Computed values

HSE06 run on YAl₂N₃ in P2₁/m, monoclinic finished: theoretical band gap = 2.6 eV
PBE+D3(BJ) run on Ge2Sn3Si3 in R3m finished: theoretical band gap = 0.0 eV
HSE06 run on ordered Al₀.₇₅Ga₀.₂₅As in P4̄3m, cubic, -1.5% biaxial strain in the (111) plane finished: theoretical band gap = 1.8 eV [experiment: unstrained Al0.75Ga0.25As (alloy, F-43m): band gap 2.0 eV (300 K, indirect, Schottky barrier photoresponse)]
r²SCAN run on matlockite-type BaFCl in P4/nmm, tetragonal, at 1 GPa finished: theoretical band gap = 5.9 eV
PBE run on ordered Hf₀.₈Zr₀.₂N in R3̄m, rhombohedral, at 9 GPa finished: theoretical band gap = 0.0 eV
PBE run on La₂Ta₂O₉ in C2/m, monoclinic finished: theoretical band gap = 0.0 eV
HSE06@PBE run on HfSn₃S₇Se in P3m1, trigonal, at 1.5 GPa finished: theoretical band gap = 1.3 eV
HSE06@PBE run on BiNbS₂Se₂, freestanding sheet, +1.5% biaxial strain in its plane finished: theoretical band gap = 1.1 eV